Q: What does r2SCAN meta-GGA give for an ultrathin sheet of NbWS4 [Pm, No. 6] (1 monolayer)?
A: The density of states within about 0.2 eV of the Fermi level is 0.445 states/eV per atom.